Computed values

formula  symmetry  theory  remark  energy of mixing from Cd6SnO8 and Zn6SnO8 in the Fm-3m structure [meV/atom]
SnCdZn₅O₈  Immm  HSEsol  doubtful: it includes the strain energy of another functional's geometry  27.94
SnCd₂Zn₄O₈  I4/mmm  AM05  doubtful: the cell and its end members may not have kept one structure  75.81
SnCd₅ZnO₈  Immm  DFT-PBEsol  doubtful: the cell and its end members may not have kept one structure  19.41